A surface Ta atom (bonded to 10 Ta, and to 2 C and 2 O of the adsorbate; level with the adsorbate-free surface's top heavy atom) beside reacted W(CO)6 (split into C5O5W (on Ta) and CO (on Ta)) on bare Ta(110) (coverage 0.81 per nm²) was studied in r2SCAN+rVV10 (remark: other products may be lower), where its smallest bonded Ta–Ta distance equals 2.81 angstrom, its length of the longest tantalum–tantalum bond equals 3.32 angstrom, its shortest Ta(surface)–C(adsorbate) bond length equals 2.21 angstrom, its maximum bond length r_max(Ta–C_ads) equals 2.22 angstrom, its shortest Ta(surface)–O(adsorbate) bond length equals 2.29 angstrom and its maximum bond length r_max(Ta–O_ads) equals 2.32 angstrom.